At the DFT (r2SCAN) level, the (100) surface of ScIn3AlN5 [Imm2] (3.4 Å film) shows a mean distance to the nearest neighbour of 2.006 Å, a distance between the film's outermost nuclei of 2.919 Å and a shortest distance between two atoms of 1.795 Å.
At the DFT (PBEsol) level, the ScNbCo2(110) surface [P4/mmm] (8.6 Å thin film) shows a mean distance to the nearest neighbour of 2.484 Å, a distance between the film's outermost nuclei of 6.793 Å and a shortest distance between two atoms of 2.376 Å.
At the r2SCAN+D3(BJ) level, a nanosheet of Mo3S2Se3Te [Cm] (1 monolayer) shows a mean distance to the nearest neighbour of 2.479 Å, a height between the outermost atoms of 3.632 Å, a lattice constant a of 3.297 Å and a lattice constant b of 17.08 Å.
At the DFT (r2SCAN) level, ordered Cr3Sn0.5Si0.5 [Pm-3] (remark: doubtful) shows a mean distance to the nearest neighbour of 2.214 Å, a mean distance from Si to its 12 nearest neighbours of 2.542 Å and a mean distance from Sn to its 12 nearest neighbours of 2.644 Å.